Formula & Case & Method & Remark & E_seg(Ce) vs. slab center, negative means segregation is favored [eV per Ce] \\
\hline
free-standing ZrO₂ slab (parent phase: monoclinic P21/c, orientation: (1̄11), cation layers: 6) & bare, doped with 1 Ce for Zr per 44 Å² cell, dopants in the outermost cation layer & r2SCAN+rVV10 & this method missed its lab check & -0.925 \\